First-principles data

Q: What does transition-state theory on optB88-vdW//r2SCAN+rVV10 give for Mo(CO)6 adsorbed on a full inhibitor layer of CF3COOH (bound by CF3COOH + NH2* → C2O2F3* + NH3; 3.4 per nm²) on amorphous Si3N4 with surface densities of 4.3 NH2 and 4.3 NH per nm² (1.16 nm² surface unit cell, gas-phase pressure of 10 Pa) (remark: not checked against measurements; one patch of a glass that a learned potential made; the slab has a lower form; with estimated vibrations)?
A: The log10 of the equilibrium fractional coverage by the intact molecule at 250 °C, ignoring reactions is -5.8.

Q: What does transition-state theory on optB88-vdW//r2SCAN+rVV10 give for octylphosphonic acid adsorbed on methylated amorphous SiO2 (a model of SiOCH), with 2.8 Si-CH3 and 1.4 OH per nm² (2.90 nm² cell, gas at 10 Pa) (remark: not checked against measurements; one patch of a glass that a learned potential made; the slab may have a lower form)?
A: The log10 of the equilibrium fractional coverage by the intact molecule at 250 °C, ignoring reactions is -0.8.

Q: What does transition-state theory on optB88-vdW//r2SCAN+rVV10 give for tricarbonyl(trimethylenemethane)ruthenium adsorbed on a full inhibitor layer of 1,3-dimethylimidazol-2-ylidene (bound by IMe → C5H7N2* + ½ H2; 3.8 per nm²) on bare Ru(0001) slab (1.57 nm² surface unit cell, gas-phase pressure of 10 Pa) (remark: not checked against measurements; with estimated vibrations)?
A: The log10 of the equilibrium fractional coverage by the intact molecule at 250 °C, ignoring reactions is -8.3.

Task: estimate the transition-state theory on optB88-vdW//r2SCAN+rVV10 result for tetrakis(dimethylamido)hafnium adsorbed on a full inhibitor layer of benzaldehyde (bound by benzaldehyde → C7H5O* + ½ H2; 2.0 per nm²) on bare W(110) (1.48 nm² cell, gas at 10 Pa) (remark: not checked against measurements; with estimated vibrations).
Answer: log10 of the equilibrium fractional coverage by the intact molecule at 250 °C, ignoring reactions -9.7